First-principles data

According to r2SCAN+rVV10, Rb2Ac2ZnTe5 in Cmcm has a formation energy of -1.48 eV/atom.
According to r2SCAN+rVV10, WTe2I in Pmmn has a net magnetic moment of 0.00 μB/atom.
According to DFT-r2SCAN, ThBi2 in P4/nmm has a shear modulus of 31 GPa and a Young's modulus of 81 GPa.
At the r2SCAN+U level, monoclinic NaV$_4$O$_8$ in Cm shows a density of 4.12 g/cm³.